DFT results

low-density a-InGaZnO4 model with ρ = 5.24 g·cm⁻³, Zn atom (bonded to 4 O; 3.59 Å from the defect) at an O vacancy (charge 0; the missing O was bonded to 2 In and 1 Zn; nearest metals In at 1.6 Å, In at 1.7 Å, Zn at 2.2 Å, Ga at 3.2 Å and Zn at 3.3 Å) / DFT (r2SCAN) (remark: such values missed their lab check; a learned potential made the glass) / C_Q(⁶⁷Zn) 24.4 MHz / asymmetry parameter η of the electric field gradient tensor 0.40